Calculated properties

Crystal & Symmetry & Functional & Remark & E − E(Pmc21) [meV atom⁻¹] \\
\hline
ZnMgO2 & R-3m, #166 & PBEsol & doubtful: it includes the strain energy of another functional's geometry & -59.23 \\
CuAu-ordered AlGaN2 & - & r2SCAN & - & 13.31 \\
CdZnO2 & P3m1 & PBEsol & doubtful: it includes the strain energy of another functional's geometry & 36.23 \\